Relaxed structures from a DFT study of SiH2CH3 adsorbed on Si-terminated CoSi2(111) precovered with 5.4 Co per nm²

They can include metastable forms and reference structures, such as a clean host or a free molecule. Learned potentials proposed many of the starting structures, and made any amorphous part.

A slab (CCo42H5Si73), relaxed in rev-vdW-DF2 with the first 54 atoms held:
121
Lattice="11.3475 0 0 -5.6737 9.8272 0 0 0 27.5" pbc="T T F"
Si 0 2.184 6
Si 3.783 2.184 6
Si 7.565 2.184 6
Si -1.891 5.46 6
Si 1.891 5.46 6
Si 5.674 5.46 6
Si -3.782 8.735 6
Si 0 8.735 6
Si 3.783 8.735 6
Co 1.891 1.092 6.772
Co 5.674 1.092 6.772
Co 9.456 1.092 6.772
Co 0 4.368 6.772
Co 3.783 4.368 6.772
Co 7.565 4.368 6.772
Co -1.891 7.643 6.772
Co 1.891 7.643 6.772
Co 5.674 7.643 6.772
Si 0 0 7.544
Si 3.783 0 7.544
Si 7.565 0 7.544
Si -1.891 3.276 7.544
Si 1.891 3.276 7.544
Si 5.674 3.276 7.544
Si -3.783 6.552 7.544
Si 0 6.552 7.544
Si 3.783 6.552 7.544
Si 1.891 1.092 9.088
Si 5.674 1.092 9.088
Si 9.456 1.092 9.088
Si 0 4.368 9.088
Si 3.783 4.368 9.088
Si 7.565 4.368 9.088
Si -1.891 7.643 9.088
Si 1.891 7.643 9.088
Si 5.674 7.643 9.088
Co 0 0 9.861
Co 3.783 0 9.861
Co 7.565 0 9.861
Co -1.891 3.276 9.861
Co 1.891 3.276 9.861
Co 5.674 3.276 9.861
Co -3.783 6.552 9.861
Co 0 6.552 9.861
Co 3.783 6.552 9.861
Si 0 2.184 10.633
Si 3.783 2.184 10.633
Si 7.565 2.184 10.633
Si -1.891 5.46 10.633
Si 1.891 5.46 10.633
Si 5.674 5.46 10.633
Si -3.782 8.735 10.633
Si 0 8.735 10.633
Si 3.783 8.735 10.633
Si -1.865 3.261 12.189
Si 1.913 3.256 12.169
Si 5.695 3.26 12.19
Si -3.758 6.54 12.19
Si 0.019 6.535 12.178
Si 3.809 6.536 12.176
Si -5.645 9.818 12.169
Si -1.873 9.817 12.174
Si 1.915 9.819 12.178
Co 1.911 5.431 12.936
Co 0.008 8.731 12.937
Co 3.817 8.733 12.936
Co 0.027 2.168 12.962
Co 3.792 2.166 12.957
Co 7.588 2.171 12.956
Co -1.868 5.446 12.956
Co 5.695 5.448 12.957
Co -3.762 8.736 12.957
Si 5.699 1.091 13.748
Si 3.81 4.36 13.749
Si 7.585 4.356 13.726
Si -1.877 7.622 13.748
Si 1.906 7.635 13.697
Si 5.694 7.623 13.748
Si 1.906 1.083 13.778
Si 9.467 1.087 13.755
Si 0.01 4.361 13.755
Si 0.053 2.154 15.194
Si 3.764 2.153 15.19
Si 1.917 5.491 15.171
Si 0.038 8.714 15.183
Si 3.768 8.698 15.171
Si -3.765 8.767 15.19
Si 7.593 2.143 15.262
Si -1.841 5.456 15.262
Si 5.68 5.456 15.263
Co 7.594 4.351 16.038
Co 1.906 7.635 16.03
Co 9.486 1.037 16.088
Co 5.698 1.061 16.069
Co 0.063 4.37 16.088
Co 3.774 4.367 16.076
Co -1.852 7.638 16.069
Co 5.67 7.652 16.075
Co 1.905 1.084 16.161
Si 7.582 0.065 16.828
Si 5.754 3.3 16.774
Si 9.428 3.292 16.765
Si -0.047 6.504 16.828
Si 3.866 6.504 16.777
Si 7.585 6.47 16.774
Si -1.871 9.816 17.105
Si 1.918 3.275 17.202
Si -5.66 9.805 17.202
Co -0.06 2.219 17.392
Co 3.892 2.222 17.386
Co -3.761 8.622 17.386
Co 1.907 5.523 17.5
Co 0.062 8.7 17.487
Co 3.736 8.69 17.499
Si 1.947 7.612 18.442
H 2.085 6.036 19.028
H 3.382 8.279 19.028
H -0.244 8.885 19.274
C 0.684 8.342 19.675
H 0.268 7.536 20.295
H 1.177 9.099 20.3

A slab (CCo42H5Si73), relaxed in rev-vdW-DF2 with the first 54 atoms held:
121
Lattice="11.3475 0 0 -5.6737 9.8272 0 0 0 27.5" pbc="T T F"
Si 0 2.184 6
Si 3.783 2.184 6
Si 7.565 2.184 6
Si -1.891 5.46 6
Si 1.891 5.46 6
Si 5.674 5.46 6
Si -3.782 8.735 6
Si 0 8.735 6
Si 3.783 8.735 6
Co 1.891 1.092 6.772
Co 5.674 1.092 6.772
Co 9.456 1.092 6.772
Co 0 4.368 6.772
Co 3.783 4.368 6.772
Co 7.565 4.368 6.772
Co -1.891 7.643 6.772
Co 1.891 7.643 6.772
Co 5.674 7.643 6.772
Si 0 0 7.544
Si 3.783 0 7.544
Si 7.565 0 7.544
Si -1.891 3.276 7.544
Si 1.891 3.276 7.544
Si 5.674 3.276 7.544
Si -3.783 6.552 7.544
Si 0 6.552 7.544
Si 3.783 6.552 7.544
Si 1.891 1.092 9.088
Si 5.674 1.092 9.088
Si 9.456 1.092 9.088
Si 0 4.368 9.088
Si 3.783 4.368 9.088
Si 7.565 4.368 9.088
Si -1.891 7.643 9.088
Si 1.891 7.643 9.088
Si 5.674 7.643 9.088
Co 0 0 9.861
Co 3.783 0 9.861
Co 7.565 0 9.861
Co -1.891 3.276 9.861
Co 1.891 3.276 9.861
Co 5.674 3.276 9.861
Co -3.783 6.552 9.861
Co 0 6.552 9.861
Co 3.783 6.552 9.861
Si 0 2.184 10.633
Si 3.783 2.184 10.633
Si 7.565 2.184 10.633
Si -1.891 5.46 10.633
Si 1.891 5.46 10.633
Si 5.674 5.46 10.633
Si -3.782 8.735 10.633
Si 0 8.735 10.633
Si 3.783 8.735 10.633
Si -1.868 3.263 12.189
Si 1.912 3.255 12.17
Si 5.695 3.261 12.191
Si -3.759 6.541 12.191
Si 0.018 6.535 12.175
Si 3.807 6.538 12.176
Si -5.645 9.82 12.17
Si -1.876 9.818 12.174
Si 1.914 9.82 12.175
Co 1.908 5.431 12.937
Co 0.007 8.732 12.925
Co 3.816 8.736 12.936
Co 0.023 2.171 12.962
Co 3.793 2.165 12.96
Co 7.587 2.17 12.958
Co -1.868 5.447 12.958
Co 5.694 5.448 12.958
Co -3.761 8.736 12.96
Si 7.583 4.357 13.731
Si 1.906 7.635 13.696
Si 1.904 1.085 13.778
Si 5.7 1.092 13.754
Si 9.465 1.087 13.76
Si 0.009 4.363 13.76
Si 3.809 4.362 13.752
Si -1.878 7.621 13.754
Si 5.692 7.624 13.752
Si 0.045 2.158 15.194
Si 3.765 2.158 15.196
Si 1.919 5.495 15.173
Si 0.03 8.718 15.152
Si 3.766 8.694 15.173
Si -3.768 8.764 15.197
Si 7.592 2.143 15.268
Si -1.842 5.457 15.268
Si 5.677 5.458 15.268
Co 7.593 4.352 16.041
Co 1.908 7.634 16.015
Co 9.481 1.032 16.097
Co 1.901 1.087 16.149
Co 5.7 1.073 16.083
Co 0.065 4.377 16.097
Co 3.773 4.367 16.079
Co -1.861 7.63 16.083
Co 5.67 7.653 16.079
Si 5.749 3.302 16.78
Si 9.431 3.291 16.764
Si 3.854 6.511 16.785
Si 7.58 6.473 16.78
Si 7.584 0.079 16.875
Si -0.059 6.496 16.876
Si -1.877 9.819 17.061
Si 1.917 3.287 17.198
Si 5.678 9.8 17.197
Co -0.051 2.213 17.393
Co 3.881 2.223 17.401
Co -3.766 8.631 17.401
Co 0.072 8.694 17.373
Co 1.902 5.537 17.504
Co 3.721 8.688 17.503
Si 1.888 7.647 18.535
H 2.161 6.003 18.995
H 3.451 8.23 18.994
C 1.131 8.089 20.226
H 0.139 7.629 20.34
H 1.04 9.179 20.336
H 1.789 7.709 21.022

A slab (CCo42H5Si73), relaxed in rev-vdW-DF2 with the first 54 atoms held:
121
Lattice="11.3475 0 0 -5.6737 9.8272 0 0 0 27.5" pbc="T T F"
Si 0 2.184 6
Si 3.783 2.184 6
Si 7.565 2.184 6
Si -1.891 5.46 6
Si 1.891 5.46 6
Si 5.674 5.46 6
Si -3.782 8.735 6
Si 0 8.735 6
Si 3.783 8.735 6
Co 1.891 1.092 6.772
Co 5.674 1.092 6.772
Co 9.456 1.092 6.772
Co 0 4.368 6.772
Co 3.783 4.368 6.772
Co 7.565 4.368 6.772
Co -1.891 7.643 6.772
Co 1.891 7.643 6.772
Co 5.674 7.643 6.772
Si 0 0 7.544
Si 3.783 0 7.544
Si 7.565 0 7.544
Si -1.891 3.276 7.544
Si 1.891 3.276 7.544
Si 5.674 3.276 7.544
Si -3.783 6.552 7.544
Si 0 6.552 7.544
Si 3.783 6.552 7.544
Si 1.891 1.092 9.088
Si 5.674 1.092 9.088
Si 9.456 1.092 9.088
Si 0 4.368 9.088
Si 3.783 4.368 9.088
Si 7.565 4.368 9.088
Si -1.891 7.643 9.088
Si 1.891 7.643 9.088
Si 5.674 7.643 9.088
Co 0 0 9.861
Co 3.783 0 9.861
Co 7.565 0 9.861
Co -1.891 3.276 9.861
Co 1.891 3.276 9.861
Co 5.674 3.276 9.861
Co -3.783 6.552 9.861
Co 0 6.552 9.861
Co 3.783 6.552 9.861
Si 0 2.184 10.633
Si 3.783 2.184 10.633
Si 7.565 2.184 10.633
Si -1.891 5.46 10.633
Si 1.891 5.46 10.633
Si 5.674 5.46 10.633
Si -3.782 8.735 10.633
Si 0 8.735 10.633
Si 3.783 8.735 10.633
Si -1.874 3.263 12.188
Si 1.913 3.251 12.174
Si 5.704 3.264 12.19
Si -3.76 6.53 12.191
Si 0.016 6.535 12.179
Si 3.811 6.536 12.18
Si -5.643 9.819 12.176
Si -1.877 9.818 12.174
Si 1.914 9.821 12.179
Co 1.911 5.431 12.927
Co 0.008 8.734 12.929
Co 3.817 8.734 12.93
Co 0.017 2.172 12.952
Co 3.805 2.173 12.95
Co 7.585 2.169 12.968
Co -1.871 5.447 12.962
Co 5.694 5.447 12.962
Co -3.763 8.719 12.954
Si 1.91 1.079 13.731
Si 1.908 7.635 13.685
Si 5.698 1.091 13.762
Si 9.466 1.093 13.764
Si 0.004 4.359 13.756
Si 3.814 4.358 13.755
Si 7.582 4.356 13.768
Si -1.874 7.621 13.756
Si 5.694 7.62 13.756
Si 0.041 2.162 15.198
Si 3.783 2.163 15.197
Si 1.914 5.479 15.152
Si -3.764 8.727 15.204
Si 0.044 8.711 15.159
Si 3.779 8.708 15.158
Si 7.588 2.162 15.291
Si -1.861 5.447 15.281
Si 5.691 5.446 15.284
Co 1.912 7.632 15.981
Co 1.914 1.068 16.066
Co 5.68 1.082 16.094
Co 9.497 1.077 16.099
Co 0.027 4.347 16.085
Co 3.802 4.348 16.081
Co 7.591 4.351 16.094
Co -1.859 7.633 16.08
Co 5.684 7.634 16.083
Si 7.585 0.065 16.838
Si 5.723 3.283 16.84
Si 9.452 3.28 16.844
Si 3.869 6.497 16.849
Si 7.584 6.499 16.816
Si 1.916 3.332 16.926
Si -0.046 6.497 16.855
Si -1.809 9.78 17.001
Si 5.64 9.776 17.004
Co 1.912 5.529 17.385
Co 0.097 8.678 17.395
Co 3.728 8.678 17.394
Co 0.059 2.147 17.523
Co 3.772 2.149 17.522
Co -3.754 8.713 17.491
Si 1.917 1.122 18.468
H 0.61 2.049 19.053
H 3.224 2.043 19.055
H -3.772 8.417 19.294
C -3.763 9.491 19.703
H -4.667 9.538 20.325
H -2.859 9.528 20.327

A slab (CCo42H5Si73), relaxed in rev-vdW-DF2 with the first 54 atoms held:
121
Lattice="11.3475 0 0 -5.6737 9.8272 0 0 0 27.5" pbc="T T F"
Si 0 2.184 6
Si 3.783 2.184 6
Si 7.565 2.184 6
Si -1.891 5.46 6
Si 1.891 5.46 6
Si 5.674 5.46 6
Si -3.782 8.735 6
Si 0 8.735 6
Si 3.783 8.735 6
Co 1.891 1.092 6.772
Co 5.674 1.092 6.772
Co 9.456 1.092 6.772
Co 0 4.368 6.772
Co 3.783 4.368 6.772
Co 7.565 4.368 6.772
Co -1.891 7.643 6.772
Co 1.891 7.643 6.772
Co 5.674 7.643 6.772
Si 0 0 7.544
Si 3.783 0 7.544
Si 7.565 0 7.544
Si -1.891 3.276 7.544
Si 1.891 3.276 7.544
Si 5.674 3.276 7.544
Si -3.783 6.552 7.544
Si 0 6.552 7.544
Si 3.783 6.552 7.544
Si 1.891 1.092 9.088
Si 5.674 1.092 9.088
Si 9.456 1.092 9.088
Si 0 4.368 9.088
Si 3.783 4.368 9.088
Si 7.565 4.368 9.088
Si -1.891 7.643 9.088
Si 1.891 7.643 9.088
Si 5.674 7.643 9.088
Co 0 0 9.861
Co 3.783 0 9.861
Co 7.565 0 9.861
Co -1.891 3.276 9.861
Co 1.891 3.276 9.861
Co 5.674 3.276 9.861
Co -3.783 6.552 9.861
Co 0 6.552 9.861
Co 3.783 6.552 9.861
Si 0 2.184 10.633
Si 3.783 2.184 10.633
Si 7.565 2.184 10.633
Si -1.891 5.46 10.633
Si 1.891 5.46 10.633
Si 5.674 5.46 10.633
Si -3.782 8.735 10.633
Si 0 8.735 10.633
Si 3.783 8.735 10.633
Si -1.869 3.263 12.19
Si 1.917 3.257 12.176
Si 5.698 3.267 12.188
Si -3.755 6.541 12.187
Si 0.019 6.54 12.178
Si 3.809 6.54 12.179
Si -5.643 9.814 12.172
Si -1.873 9.821 12.172
Si 1.911 9.817 12.177
Co 1.91 5.44 12.931
Co 0.009 8.732 12.939
Co 3.813 8.733 12.934
Co 0.028 2.162 12.953
Co 3.802 2.17 12.962
Co 7.58 2.168 12.957
Co -1.869 5.453 12.957
Co 5.699 5.458 12.953
Co -3.757 8.728 12.957
Si 9.46 1.092 13.744
Si 0.007 4.36 13.747
Si 3.815 4.365 13.738
Si 7.586 4.357 13.733
Si 1.907 7.628 13.713
Si 1.92 1.079 13.769
Si 5.694 1.09 13.759
Si -1.871 7.621 13.766
Si 5.694 7.63 13.755
Si 0.044 2.147 15.179
Si 3.771 2.193 15.212
Si 1.919 5.454 15.178
Si -3.756 8.738 15.191
Si 0.042 8.701 15.17
Si 3.771 8.721 15.163
Si 7.581 2.14 15.262
Si -1.842 5.478 15.274
Si 5.697 5.479 15.264
Co 7.597 4.358 16.042
Co 1.909 7.604 16.027
Co 1.954 1.062 16.127
Co 5.654 1.068 16.093
Co 9.458 1.068 16.074
Co 0.038 4.378 16.067
Co 3.823 4.399 16.081
Co -1.847 7.639 16.114
Co 5.683 7.653 16.088
Si 5.787 3.27 16.748
Si 7.569 0.026 16.824
Si 9.422 3.304 16.79
Si 7.58 6.477 16.785
Si 3.83 6.563 16.796
Si 1.877 3.237 16.875
Si 0.001 6.496 16.896
Si -5.637 9.809 17.124
Si 3.81 0.058 17.313
Co -0.069 2.197 17.369
Co -3.732 8.644 17.397
Co 0.035 8.702 17.393
Co 3.769 8.727 17.399
Co 3.902 2.32 17.522
Co 1.981 5.455 17.522
Si 3.737 4.341 18.502
H 3.545 2.711 19.048
H 2.238 4.911 19.048
H 5.959 4.741 19.559
C 4.926 5.052 19.772
H 4.878 6.15 19.785
H 4.651 4.677 20.77
